## HgAsSb [P3m1], -1% biaxial strain in the (0001) plane
HSE06 hybrid DFT results
remark: doubtful
total energy per atom referenced to zero strain: 1.777 meV/atom

## Zr3Bi2Sb [Cmcm], -3% uniaxial strain along [010]
r2SCAN meta-GGA results
remark: doubtful
total energy per atom referenced to zero strain: 12.54 meV/atom